Formula	Symmetry	Theory	Volume per atom [Å³ per atom]
CuW	P4/mmm	PBEsol	13.6